Computed values

Calculations on the second transition state in the aqueous cleavage of the Si-C bond of Si(OSiH3)(OH)2-CH3 (a cluster model of a low-k organosilicate) by water (helped by NH3) (3 further explicit waters, etchant at 1 mol/L, associative path; at this point: Si-C breaks and H transfer) with ωB97M-V/SMD//B3LYP-D4 yield a Si-C Wiberg bond order (bond to the leaving group) of 0.21, an intrinsic atomic orbital charge on the central Si of 1.86 e and an intrinsic atomic orbital charge on the leaving C of -1.03 e.
Calculations on the second transition state in the aqueous cleavage of the Si-C bond of Si(OH)F2-CH2SiH3 (a cluster model of SiC or SiCO) by water (helped by NH3) (3 further explicit waters, etchant at 1 mol/L, associative path; at this point: Si-C breaks and H transfer) with ωB97M-V/SMD//B3LYP-D4 yield a Si-C Wiberg bond order (bond to the leaving group) of 0.15, an intrinsic atomic orbital charge on the central Si of 2.01 e and an intrinsic atomic orbital charge on the leaving C of -1.21 e.
Calculations on the first transition state in the aqueous cleavage of the Si-C bond of SiF3-CH2NH2 (a cluster model of a low-k film, as made or after a plasma) by acid hydrolysis with H3O⁺ (3 further explicit waters, etchant at 1 mol/L, associative path; at this point: 2 Si-O bonds form) with ωB97M-V/SMD//B3LYP-D4 yield a Si-C Wiberg bond order (bond to the leaving group) of 0.75, an intrinsic atomic orbital charge on the central Si of 1.93 e and an intrinsic atomic orbital charge on the leaving C of -0.57 e.
Calculations on the second transition state in the aqueous cleavage of the Si-C bond of SiF3-C2H5 (a cluster model of a low-k film, as made or after a plasma) by acid hydrolysis with H3O⁺ (3 further explicit waters, etchant at 1 mol/L, associative path; at this point: Si-O forms, Si-C breaks and 3 H transfers) with ωB97M-V/SMD//B3LYP-D4 yield a Si-C Wiberg bond order (bond to the leaving group) of 0.47, an intrinsic atomic orbital charge on the central Si of 1.98 e and an intrinsic atomic orbital charge on the leaving C of -0.70 e.
With ωB97M-V/SMD//B3LYP-D4, we obtain for the intermediate in the aqueous cleavage of the Si-C bond of Si(OH)3-C6H5 (a cluster model of a low-k film, as made or after a plasma) by HF2⁻ (3 further explicit waters, etchant at 1 mol/L, associative path; at this point: adduct) a Si-C Wiberg bond order (bond to the leaving group) of 0.72, an intrinsic atomic orbital charge on the central Si of 1.80 e, an intrinsic atomic orbital charge on the leaving C of -0.42 e and a Si-F Wiberg bond order (new bond) of 0.45.